According to r2SCAN meta-GGA, Sr2InAu3Sn4 [P-4m2] has a density of states within about 0.4 eV of the Fermi level of 0.269 states/eV per atom.
At the r2SCAN meta-GGA level, the (11-20) surface plane of IrCo4Ni3 [P3m1] (3.8 Å film) (remark: doubtful: the cell isn't fully relaxed) shows a calculated band gap of 0.00 eV.
According to DFT (PBEsol), Y2TeS [R3m] has a volume of 24.0 Å³ per atom.
According to rev-vdW-DF2, the (111) surface plane of Rh3Sn [Pm-3m] (4.5 Å film) (remark: doubtful: it includes the strain energy of another functional's geometry) has a surface energy of 1.67 J/m².
At the DFT-LDA level, a neutral vacant Sn site (next to 3 Si and 1 Sn) in Si7Ge4Sn3 [Cm] (42-atom cell, from the pure elements) (remark: doubtful: it includes the strain energy of another functional's geometry) shows a formation energy of 2.75 eV.
At the DFT (PBEsol) level, substitutional N on the Se site (next to 1 Ga and 3 Ni) in Ni5GaSe8 [I-4m2] (1 in 16) shows a density of states within about 0.4 eV of the Fermi level of 0.597 states/eV per atom.
At the r2SCAN meta-GGA level, the (100) surface plane of Cd3SSeTe [Imm2] (6.5 Å film) shows an electron affinity of 3.96 eV.
At the PET-MAD-S 1.6 (machine-learned potential) level, substitutional Pd on the Ag site in Ca2AgSi3 [Fmmm] (1 in 4) shows a substitution energy of -1.43 eV.
At the DFT (PBEsol) level, TaNbWRu [F-43m] shows a Poisson's ratio (Hill average) of 0.302, a longitudinal speed of sound in a polycrystal of 5.397 km/s, a transverse speed of sound in a polycrystal of 2.874 km/s and an elastic Debye temperature of 379.7 K.
According to DFT (PBEsol), the (11-20) surface of HfZr2NbN4 [R-3m] (6.4 Å film) has a surface energy of 2.83 J/m².
According to DFT (PBEsol), the (11-20) surface plane of AuCu5Sn6 [R-3] (3.6 Å film) has a density of states within about 0.2 eV of the Fermi level of 0.586 states/eV per atom.
At the r2SCAN+rVV10 level, substitutional Ni on the Fe site in Sr3TiFe2O9 [P-3m1] (1 in 6) shows a density of states within about 0.4 eV of the Fermi level of 0.103 states/eV per atom, a spin polarisation near the Fermi level of 65.76 %, a net spin moment of the cell of 20 μB and a largest spin moment on one atom of 3.210 μB.